r2SCAN+rVV10 run on amorphous Si3N4 with surface densities of 4.3 NH2 and 4.3 NH per nm², bis(2,4-dimethylpentadienyl)ruthenium adsorbed, supercell area of 1.16 nm² (remark: one patch of a glass that a learned potential made; the slab has a lower form) finished: shortest adsorbate–surface C–H distance (C of the adsorbate, H of the surface) = 2.33 Å, total Bader charge of the adsorbed molecule = 0.01 e